Computed values

compound  system  method  remark  result
H interstitial near the amorphous HfO2/amorphous SiO2 interface  0.8 Å into the amorphous HfO2 from interface 1, bonded to 1 O at charge +1, bonded to 2 Hf at charge -1  TASK  one site in one model; the same calculation in HSE06 missed its lab check  (+1/-1) charge transition level above the VBM of amorphous HfO2 3.21 eV
V_O near the a-HfO2/a-Al2O3 interface  0.1 Å into the amorphous Al2O3 from interface 1  HISS  one site in one model; a metastable level in HSE06; the glass itself may hold the carrier; the same calculation in HSE06 missed its lab check  (0/-1) charge transition level above the VBM of amorphous HfO2 5.50 eV
interstitial oxygen near the interface between amorphous HfO2 and monolayer MoS2  5.5 Å into the amorphous HfO2 from interface 1, bonded to 1 Hf + 1 O at charge +1, bonded to 3 Hf at charge -2  HSE06+D3(BJ)  one site in one model; a metastable level; includes a wider rearrangement of the stack; the defect moves or rebonds away from this site; its depth differs with its charge; this method missed its lab check  (-1/-2) charge transition level above the VBM of amorphous HfO2 1.79 eV; depth of the (-1/-2) defect level below the conduction band edge of amorphous HfO2 3.76 eV